Simulation summary

- bare non-crystalline InGaZnO₄, F atom (bonded to Zn of the surface) of intact adsorbed ClF3, coverage 0.86 × 10¹⁴ cm⁻²: r2SCAN on r2SCAN+rVV10 geometries (remark: one small patch, and a learned potential made the glass; partly dissociated, with a bond stretched by over 18%; at best metastable, as a reacted form is lower) Bader charge of F (ground state) -0.63 e, Bader charge of F (with the core hole, counting its charge) 0.00 e, adsorbate's gain of Bader electrons with the core hole (which overstates the charge transfer) 0.27
- dissociation of adsorbed AlHF into adsorbed AlF and H on Ir(111): rev-vdW-DF2 (remark: this method missed its lab check; a bond is so stretched that an adsorbate may be little more than its pieces; no saddle was found on the path) energy of the proposed path's top above the adsorbed reactant 0.16 eV
- gas-phase reaction [Mg(iBu)2]2 → 2 Mg(iBu)2: ωB97M(2)//PBE0-D3(BJ) (remark: not checked against measurements) dissociation enthalpy at 298 K 99.6 kJ/mol
- wurtzite ZnO (P63mc), Cu on Zn's site next to N on O's site, charge 0, spin 1, about C1 symmetry, nucleus: O with 3 Zn at 1.97 to 1.98 Å and 1 Cu at 1.98 Å, 1.98 Å from the atom with the most spin: DFT-HSE06 net p spin on the atom (in its PAW sphere) 0.066 electrons
- hydroxylated m-ZrO₂(1̄11) with 4.5 bridging OH/nm², tetrakis(dimethylamido)hafnium adsorbed on a full inhibitor layer of butanal (bound by butanal + H* → C4H9O*; 3.0 per nm²), less one molecule per cell,, 1.33 nm² supercell, gas pressure 10 Pa: transition-state theory on HSE06-D3(BJ)//r2SCAN+rVV10 (remark: not checked against measurements; with estimated vibrations) log10 of the equilibrium fractional coverage by the intact molecule, ignoring reactions (250 °C) -0.6
- Br in place of one N atom 2.1 Å below the TiN(100) surface: rev-vdW-DF2 (remark: this method missed its lab check on pure metals; run without spin, though it may be magnetic) substitution energy (Br taken from gaseous HBr minus ½ H2, N returned to gaseous NH3 minus 3/2 H2) 6.84 eV, segregation energy (from the like site 4.3 Å deep, negative if this site is favored) 0.37 eV
- MoO₂Cl₂ adsorbed on the clean W(110) surface, molecular adsorption, coverage 0.88 nm⁻²: r2SCAN+rVV10 (remark: partly dissociated, with a bond stretched by over 18%; at best metastable, as a reacted form is lower in r2SCAN+rVV10) net Bader charge on the adsorbate -2.30 e, work function change on adsorption 0.19 eV
- clean Ru(0001), reaction Ru(acac)2(CO)2 → C12H13O6Ru* + H* (by C-H scission; Ru(acac)2(CO)2 = bis(acetylacetonato)dicarbonylruthenium), 1.57 nm² supercell, gas pressure 10 Pa: transition-state theory on r2SCAN+rVV10 (remark: this method missed its lab check on sticking probabilities; the adsorbed molecule has a nearly broken bond; with estimated vibrations) Arrhenius activation energy of the reaction from the adsorbed state (250 °C) 0.68 eV, log10 of the prefactor of the reaction from the adsorbed state in s⁻¹ (250 °C) 12.0, log10 of the rate constant of the reaction from the adsorbed state in s⁻¹ (250 °C) 5.5
- reaction 3 Ir(C2H4)2Cp(g) + 5 SiH3N(CH3)2(g) → Ir3Si5(s) + 3 CpH(g) + 17/2 C2H4(g) + 5 HCN(g) + 27/2 H2(g): ωB97M(2) with measured sublimation enthalpies and rev-vdW-DF2's formation energy of the solid (remark: the same calculation in ωB97M-V missed its lab check) reaction enthalpy at 298 K 8.25 eV
- C DB backed by three Si atoms near the 4H-SiC(0001)/Al₂O₃ interface, 1.0 Å into the 4H-SiC from interface 2, the C face, (000-1), of 4H-SiC against Al2O3, total charge 0, reaction: among the atoms of C• + H2, a step that breaks C-H and Al-H and forms C-H, Al-H and Al-H: DFT-r2SCAN (remark: one path at one site in one model; an end point may not be fully relaxed; the path dips below its start; the same calculation in HSE06 missed its lab check) energy of the initial state relative to the neutral dangling bond alone and H2 in the gas 1.41 eV
- Br on S's site in free-standing monolayer 1T-ZrS2: DFT-HSE06 (remark: depends on the cell's size; a lower bound, as the guest's own compounds aren't counted; not checked against measurements) formation energy when neutral (Zr-rich, with Br from solid Br) -2.34 eV, formation energy when neutral (S-rich, with Br from solid Br) 0.31 eV
- reaction MoF₂Cl₄(g) + e⁻ → MoFCl₄⁺(g) + F(g) + 2e⁻: r2SCAN-D4//ωB97X-D3(BJ) (remark: not checked against measurements) thermochemical threshold energy at 0 K 12.35 eV